Within DFT (PBEsol), the band of the Si-O stretch of OH bonded to Hf and Si (one mode per cell) at the reacting site before the step O-HfCl3* + Me2NNH2 → O-HfCl2(NHNMe2)* + HCl (earlier: HfCl4 binds at O-H and loses Cl as HCl) on Q³ α-cristobalite SiO2(101) surface (4.9 SiOH nm⁻²) (in-plane cell area of 1.6 nm²) (remark: not checked against measurements; less sure, as it couples to atoms that were held; rough, from few k-points) is found to have a sum of the two in-plane components of the infrared intensity per cell of 460 km/mol.